According to MACE-MPA-0 (machine-learned potential), Fe7InCN [#131] has a bulk modulus of 193 GPa.

At the PBEsol level, Cs3RbSe2 [#115] shows a bulk modulus of 14 GPa.

According to PET-OMat-S (machine-learned potential), WCu2Al [#123] has a bulk modulus of 172 GPa.

At the MACE-MPA-0+D3(BJ) (machine-learned potential) level, CaSe2O5 [C2/c] shows a bulk modulus of 34 GPa.